In<sub>3</sub>AsTe<sub>3</sub> (space group Cm, no. 8), carriers: both by HSE → smallest HSE06-calculated vertical energy distance from the hole band to the next band near the VB edge 0.44 eV